Calculated properties

formula	case	functional	remark	result
am-Ga$_2$O$_3$	Ga atom (bonded to 4 O; 3.87 Å from the defect) at interstitial H (charge +1; as a hydroxyl; nearest metals Ga at 2.3 Å, Ga at 2.6 Å, Ga at 2.7 Å, Ga at 2.7 Å and Ga at 2.9 Å)	DFT (r2SCAN)	such values missed their lab check; a learned potential made the glass	C_Q(⁷¹Ga) -20.3 MHz; asymmetry parameter of the nuclear quadrupole interaction 0.51
amorphous multicomponent oxide with In, Ga and Zn cations in a mole ratio of 3:1:2	Ga atom (bonded to 4 O; to 5 O without the defect; 2.70 Å from the defect) at an O vacancy with one H 2.8 Å away (charge -1; as H on metal; the missing O was bonded to 1 In, 1 Ga and 2 Zn; the metals nearest to the vacant site are Ga at 1.5 Å, In at 1.8 Å, Zn at 2.7 Å, Zn at 2.9 Å and Zn at 3.0 Å)	LAK on r²SCAN geometries	such values missed their lab check; a learned potential made the glass; it may ionize in a larger cell; metals trap two of the electrons, and in HSE06 such forms are almost never as stable as charge +1	C_Q(⁷¹Ga) 20.8 MHz
amorphous gallium zinc oxide with an atomic Ga:Zn ratio of 2:1	Ga atom (bonded to 4 O; 2.12 Å from the defect) at an O vacancy (charge +2; the missing O was bonded to 2 Ga and 1 Zn; nearest metals Ga at 1.9 Å, Ga at 2.1 Å, Zn at 2.5 Å, Ga at 3.4 Å and Ga at 3.5 Å)	DFT (r2SCAN)	such values missed their lab check; a learned potential made the glass	C_Q(⁷¹Ga) -24.2 MHz; asymmetry parameter of the nuclear quadrupole interaction 0.87
amorphous In-Ga oxide (In:Ga = 1:1)	Ga atom (bonded to 4 O at 1.81 to 1.86 Å), defect-free, quenched sample 8	HSE06 on r²SCAN geometries	such values missed their lab check; a learned potential made the glass	C_Q(⁷¹Ga) 16.9 MHz
amorphous multicomponent oxide with In, Ga and Zn cations in a mole ratio of 1:4:1	Ga atom (bonded to 5 O; to 4 O without the defect; 2.50 Å from the defect) at an O vacancy (charge +2; the missing O was bonded to 3 In and 1 Ga; nearest metals In at 2.4 Å, In at 2.5 Å, In at 2.5 Å, Ga at 2.5 Å and Ga at 3.2 Å)	LAK on r²SCAN geometries	such values missed their lab check; a learned potential made the glass; includes a lasting rearrangement of the glass	C_Q(⁷¹Ga) 25.5 MHz
amorphous indium gallium oxide with an atomic In:Ga ratio of 2:1	Ga atom (bonded to 5 O; 3.47 Å from the defect) at an O vacancy (charge +2; the missing O was bonded to 2 In and 1 Ga; nearest metals Ga at 2.6 Å, In at 2.6 Å, In at 2.8 Å, In at 3.2 Å and In at 3.4 Å)	LAK on r²SCAN geometries	such values missed their lab check; a learned potential made the glass; includes a lasting rearrangement of the glass	C_Q(⁷¹Ga) -13.7 MHz
amorphous In-Ga-Zn oxide (In:Ga:Zn = 2:1:3)	Ga atom (bonded to 4 O; 3.91 Å from the defect) at interstitial H (charge -1; as H on metal; nearest metals Ga at 1.6 Å, In at 2.1 Å, In at 2.9 Å, Zn at 3.4 Å and Ga at 3.7 Å)	HSE06 on r²SCAN geometries	such values missed their lab check; a learned potential made the glass; usually not the lowest form at this charge; includes a lasting rearrangement of the glass; the sign means little, as η is near 1	C_Q(⁷¹Ga) 20.1 MHz
amorphous multicomponent oxide with In, Ga and Zn cations in a mole ratio of 1:3:2	Ga atom (bonded to 4 O; 3.06 Å from the defect) at interstitial H (charge -1; as H on metal; nearest metals Zn at 1.8 Å, In at 2.0 Å, Zn at 2.0 Å, Ga at 3.1 Å and Zn at 3.6 Å)	DFT (r2SCAN)	such values missed their lab check; a learned potential made the glass; usually not the lowest form at this charge; includes a lasting rearrangement of the glass; the sign means little, as η is near 1	C_Q(⁷¹Ga) 8.3 MHz; asymmetry parameter of the nuclear quadrupole interaction 0.94
amorphous gallium zinc oxide with an atomic Ga:Zn ratio of 5:1	Ga atom (bonded to 5 O at 1.84 to 2.03 Å), quenched, defect-free, sample ID 4	HSE06 on r²SCAN geometries	such values missed their lab check; a learned potential made the glass	C_Q(⁷¹Ga) -8.9 MHz
amorphous indium gallium oxide with an atomic In:Ga ratio of 1:2	Ga atom (bonded to 5 O at 1.86 to 2.05 Å), quenched, defect-free, sample ID 5	DFT (r2SCAN)	such values missed their lab check; a learned potential made the glass	C_Q(⁷¹Ga) -19.8 MHz; asymmetry parameter of the nuclear quadrupole interaction 0.80
amorphous indium gallium oxide with an atomic In:Ga ratio of 1:5	Ga atom (bonded to 5 O; 2.84 Å from the defect) at an O vacancy (charge +2; the missing O was bonded to 3 Ga; nearest metals Ga at 2.0 Å, Ga at 2.0 Å, Ga at 2.3 Å, Ga at 2.8 Å and Ga at 3.0 Å)	HSE06 on r²SCAN geometries	such values missed their lab check; a learned potential made the glass	C_Q(⁷¹Ga) 28.1 MHz
amorphous multicomponent oxide with In, Ga and Zn cations in a mole ratio of 3:1:1	Ga atom (bonded to 5 O at 1.87 to 2.08 Å), quenched, defect-free, sample ID 8	HSE06 on r²SCAN geometries	such values missed their lab check; a learned potential made the glass	C_Q(⁷¹Ga) 11.6 MHz
amorphous multicomponent oxide with In, Ga and Zn cations in a mole ratio of 2:3:1	Ga atom (bonded to 4 O; 3.86 Å from the defect) at an O vacancy (charge +2; the missing O was bonded to 1 In and 2 Ga; nearest metals Ga at 2.0 Å, In at 2.0 Å, Ga at 3.0 Å, Ga at 3.1 Å and Ga at 3.5 Å)	DFT (r2SCAN)	such values missed their lab check; a learned potential made the glass	C_Q(⁷¹Ga) 26.7 MHz; asymmetry parameter of the nuclear quadrupole interaction 0.23
amorphous Ga-Zn oxide (Ga:Zn = 1:5)	Ga atom (bonded to 4 O; 2.45 Å from the defect) at interstitial H (charge -1; as a hydroxyl; nearest metals Zn at 2.4 Å, Ga at 2.4 Å, Zn at 2.5 Å, Zn at 2.7 Å and Zn at 2.7 Å)	HSE06 on r²SCAN geometries	such values missed their lab check; a learned potential made the glass; metals trap two of the electrons, and in HSE06 such forms are almost never as stable as charge +1; includes a lasting rearrangement of the glass	C_Q(⁷¹Ga) -21.0 MHz
amorphous gallium zinc oxide with an atomic Ga:Zn ratio of 1:1	Ga atom (bonded to 4 O; 3.55 Å from the defect) at interstitial H (charge -1; as H on metal; nearest metals Zn at 1.7 Å, Zn at 1.7 Å, Ga at 3.1 Å, Ga at 3.2 Å and Ga at 3.4 Å)	DFT (r2SCAN)	such values missed their lab check; a learned potential made the glass; usually not the lowest form at this charge; the sign means little, as η is near 1	C_Q(⁷¹Ga) -14.1 MHz; asymmetry parameter of the nuclear quadrupole interaction 0.90
amorphous multicomponent oxide with In, Ga and Zn cations in a mole ratio of 1:2:1	Ga atom (bonded to 4 O; 2.47 Å from the defect) at an O vacancy holding two H (charge +2; as one H on metal and a hydroxyl; the missing O was bonded to 1 In, 1 Ga and 1 Zn; nearest metals Zn at 1.9 Å, Ga at 2.1 Å, In at 2.9 Å, Ga at 3.3 Å and Ga at 3.3 Å)	LAK on r²SCAN geometries	such values missed their lab check; a learned potential made the glass	C_Q(⁷¹Ga) -21.6 MHz
amorphous multicomponent oxide with In, Ga and Zn cations in a mole ratio of 3:2:1	Ga atom (bonded to 4 O; 2.70 Å from the defect) at interstitial H (charge -1; as a hydroxyl; nearest metals Ga at 2.3 Å, Zn at 2.6 Å, In at 2.7 Å, Ga at 2.7 Å and Ga at 3.0 Å)	LAK on r²SCAN geometries	such values missed their lab check; a learned potential made the glass; it may ionize in a larger cell; metals trap two of the electrons, and in HSE06 such forms are almost never as stable as charge +1; the sign means little, as η is near 1	C_Q(⁷¹Ga) 14.3 MHz
amorphous gallium zinc oxide with an atomic Ga:Zn ratio of 1:2	Ga atom (neighbours O at 1.80, 1.87, 1.89 and 1.89 Å; nearest metal Zn at 2.96 Å; 3.85 Å from the defect) at interstitial H (charge +1; as a hydroxyl; nearest metals Zn at 2.4 Å, Zn at 2.5 Å, Ga at 2.6 Å, Zn at 2.7 Å and Ga at 3.4 Å)	HSE06 on r²SCAN geometries	such values missed their lab check; a learned potential made the glass; includes a lasting rearrangement of the glass	C_Q(⁷¹Ga) -12.5 MHz; asymmetry parameter of the nuclear quadrupole interaction 0.86
non-crystalline InGaZnO$_4$ formed by cooling at 3 kelvin per picosecond	Ga atom (bonded to 4 O; 3.13 Å from the defect) at an O vacancy (charge +2; the missing O was bonded to 1 In and 1 Ga; nearest metals In at 2.3 Å, Zn at 2.9 Å, Ga at 3.1 Å, In at 3.2 Å and In at 3.3 Å)	DFT (r2SCAN)	such values missed their lab check; a learned potential made the glass; includes a lasting rearrangement of the glass	C_Q(⁷¹Ga) 21.7 MHz; asymmetry parameter of the nuclear quadrupole interaction 0.89